DFT results

[vdW-DF-cx] beta-Y2Si2O7 (space group C2/m) (remark: doubtful: it includes the strain energy of another functional's geometry): E_form = -3.36 eV/atom
[DFT (PBEsol)] FeSi (space group P6₃/mmc) (remark: doubtful: it includes the strain energy of another functional's geometry): E_form = -0.45 eV/atom [lab value: FeSi (P213): formation enthalpy -76.9 kJ/mol, or -0.399 eV/atom (298 K)]